DFT results

With HSE06 on r²SCAN geometries, we obtain for a Ga atom (bonded to 4 O; 3.84 Å from the defect) at interstitial H (charge -1; as H on metal; nearest metals Ga at 1.6 Å, Ga at 2.3 Å, Ga at 2.8 Å, Ga at 2.9 Å and Zn at 3.0 Å) in gallium zinc oxide (amorphous, 5 Ga per 1 Zn) (remark: such values missed their lab check; a learned potential made the glass; usually not the lowest form at this charge) a gallium-71 quadrupolar coupling C_Q of 16.4 MHz.